First-principles data

## Ga2Te5 (space group I4/m)
r²SCAN results
lowest optical phonon at the zone centre (negative if imaginary): 65.80 cm⁻¹
mean lattice thermal conductivity at 300 K: 2.662 W/(m K)
lattice thermal conductivity across the c axis at 300 K: 2.080 W/(m K)
lattice thermal conductivity along the c axis at 300 K: 3.826 W/(m K)
mean lattice thermal conductivity at 300 K with a single isotope of each element: 2.705 W/(m K)

## Zn2KBSe3Cl2 (space group R32)
LDA results
lowest optical phonon at the zone centre (negative if imaginary): -46.60 cm⁻¹

## Ta4NbW (space group C2/m), +1.6% biaxial strain in the (010) plane
PBEsol results
lowest optical phonon at the zone centre (negative if imaginary): 106.8 cm⁻¹

## BeS (space group P42/mnm), +1.5% biaxial strain in the (001) plane
PBEsol results
lowest optical phonon at the zone centre (negative if imaginary): 76.91 cm⁻¹
mean lattice thermal conductivity at 300 K: 64.72 W/(m K)
lattice thermal conductivity across the c axis at 300 K: 51.58 W/(m K)
lattice thermal conductivity along the c axis at 300 K: 90.98 W/(m K)
mean lattice thermal conductivity at 300 K with a single isotope of each element: 67.62 W/(m K)

## Zn5HgS4Te2 (space group R3), +3% shear strain between [11-20] and [0001]
r²SCAN results
lowest optical phonon at the zone centre (negative if imaginary): 40.14 cm⁻¹

## ZnPd (space group C2/m)
PET-MAD-S 1.6 (machine-learned potential) results
lowest optical phonon at the zone centre (negative if imaginary): 68.20 cm⁻¹

## NiRh3Ca2 (space group R-3m), +2% uniaxial strain along [1-100], other dimensions held
r²SCAN results
lowest optical phonon at the zone centre (negative if imaginary): 99.85 cm⁻¹

## In2Ga5P3As4 (space group R3m)
PBEsol results
lowest optical phonon at the zone centre (negative if imaginary): 30.86 cm⁻¹

## GaAgZr (space group I4mm)
MACE-MPA-0 (machine-learned potential) results
lowest optical phonon at the zone centre (negative if imaginary): 105.0 cm⁻¹

## V2SrO6 (space group C2/m)
MACE-MPA-0 (machine-learned potential) results
lowest optical phonon at the zone centre (negative if imaginary): 73.69 cm⁻¹

## GaNaRb2I4 (space group P2/m), on the lattice of K2NaGaI4
PBEsol results
lowest optical phonon at the zone centre (negative if imaginary): 23.35 cm⁻¹
mean electronic relative permittivity: 4.005
long-wavelength refractive index (mean over directions): 2.001

## B4PBiSb2 (space group R3m)
N12 results
lowest optical phonon at the zone centre (negative if imaginary): 64.98 cm⁻¹

## RhNb (space group P4/mmm), +0.8% biaxial strain in the (100) plane
HSE06 results
lowest optical phonon at the zone centre (negative if imaginary): 152.7 cm⁻¹

## Al2Pt3Sr (space group P6/mmm)
HISS results
lowest optical phonon at the zone centre (negative if imaginary): 49.01 cm⁻¹

## AuPdLaCa (space group F-43m)
HSE06 results
lowest optical phonon at the zone centre (negative if imaginary): 42.91 cm⁻¹

## Ag3Li (space group Pm-3m)
rVV10 results
lowest optical phonon at the zone centre (negative if imaginary): 97.84 cm⁻¹

## BiIn2LaTe4 (space group P2/m), +1.2% biaxial strain in the (001) plane
LDA results
lowest optical phonon at the zone centre (negative if imaginary): 18.18 cm⁻¹

## LiNa3Cs2F6 (space group C2)
PBEsol results
lowest optical phonon at the zone centre (negative if imaginary): 27.50 cm⁻¹
mean electronic relative permittivity: 2.218
long-wavelength refractive index (mean over directions): 1.489

## CdPb2S3 (space group Immm)
PBEsol results
lowest optical phonon at the zone centre (negative if imaginary): -33.33 cm⁻¹

## Cd5S4Se (space group Cm)
PBEsol results
lowest optical phonon at the zone centre (negative if imaginary): 40.18 cm⁻¹

## Bi2GeO5 (space group Cmc2_1), +1.5% biaxial strain in the (100) plane
PBEsol results
lowest optical phonon at the zone centre (negative if imaginary): 60.68 cm⁻¹
mean electronic relative permittivity: 5.391
long-wavelength refractive index (mean over directions): 2.322

## CdPt5 (space group P4/mmm)
MACE-MPA-0 (machine-learned potential) results
lowest optical phonon at the zone centre (negative if imaginary): 48.60 cm⁻¹

## GaInSe2 (space group P3m1)
rVV10 results
lowest optical phonon at the zone centre (negative if imaginary): 19.06 cm⁻¹

## InSc2Al (space group Cmcm)
PBEsol results
lowest optical phonon at the zone centre (negative if imaginary): 23.73 cm⁻¹

## Sc2Ba2O5 (space group P4/mmm), at 6 GPa
rigid-ion Morse (force field) results
lowest optical phonon at the zone centre (negative if imaginary): 90.17 cm⁻¹

## TiMgO3 (space group C2/m)
rigid-ion Morse (force field) results
remark: doubtful: it relaxed to a cell whose proportions differ from the given one's by over 8%
lowest optical phonon at the zone centre (negative if imaginary): 122.1 cm⁻¹

## PbTe (space group P6_3/mmc)
GFN1-xTB (tight binding) results
lowest optical phonon at the zone centre (negative if imaginary): 58.17 cm⁻¹

## Al4Te3SeAt4 (space group P1), at 1 GPa
HSE06+D3 results
lowest optical phonon at the zone centre (negative if imaginary): 23.81 cm⁻¹

## InCu2 (space group C2/c), +2.4% biaxial strain in the (010) plane
r²SCAN results
lowest optical phonon at the zone centre (negative if imaginary): 36.04 cm⁻¹

## RbKSe (space group P4/nmm)
PET-OMat-S (machine-learned potential) results
lowest optical phonon at the zone centre (negative if imaginary): 32.06 cm⁻¹

## AgCu3 (space group Cmmm)
PET-OMat-S (machine-learned potential) results
lowest optical phonon at the zone centre (negative if imaginary): 65.20 cm⁻¹

## PtBaRb2O4 (space group I-4m2), on the lattice of K2BaPtO4
HSE06 results
lowest optical phonon at the zone centre (negative if imaginary): 32.19 cm⁻¹